CaLaAl2Si2 [P-3m1], Na_Ca center, substitution level 1/4 by r2SCAN+D3(BJ) -> DOS within ~0.4 eV of EF 0.406 states/eV per atom
TiCoNi2 [P4/mmm] by r2SCAN -> DOS within ~0.4 eV of EF 0.431 states/eV per atom, spin polarisation in the vicinity of the Fermi level -79.02 %, highest spin magnetic moment among all atomic sites 0.940 μB
Ba4CuPt7 [C222_1], middle pair by HSE06 -> DOS within ~0.4 eV of EF 0.356 states/eV per atom
Mg2Zr2Cd [I4/mmm] by r2SCAN -> DOS within ~0.4 eV of EF 0.825 states/eV per atom